First-principles data

## Ag2Cu3Al8 (Cmmm), (110) surface, 13.7 Å film
GGA-PBEsol results
electronic density of states near the Fermi level (within about 0.2 eV): 0.338 states/eV per atom

## Ta2N (P-31m), Pb substituting for Ta, 1 in 18
mBEEF results
remark: doubtful: it includes the strain energy of another functional's geometry
substitution energy E_sub: 4.81 eV

## chalcopyrite CdSnP2, Re on the Cd site, 1 out of 10
GGA-PBEsol results
remark: doubtful: the moment doesn't fit the electron count, so bands are partly filled on this k-mesh
calculated largest spacing between adjacent energy levels near the Fermi level: 0.307 eV
calculated highest occupied to lowest unoccupied eigenvalue gap: 0.000 eV
lab value: undoped CdSnP2 (I-42d): band gap = 1.2 eV

## MgCuP (F-43m), (110) surface plane, 8.2 Å slab
PET-OMat-S (machine-learned potential) results
γ_surf: 0.69 J m⁻²

## MgPb3SnS5 (R3m), (11-20) surface plane, 6.1 Å slab
BLYP results
ionization potential: 4.13 eV

## TaTe4 (C2/c), In on the Ta site, 1 out of 6
GGA-PBEsol results
remark: doubtful
substitution energy E_sub: 1.84 eV

## ZrTi2GeO8 (Cmm2), (010) surface plane, 9.9 Å slab
HSE results
calculated band-gap energy: 2.69 eV

## NbTi2SiC4 (P3m1), (11-20) surface plane, 8.1 Å slab
r²SCAN results
γ_surf: 1.96 J m⁻²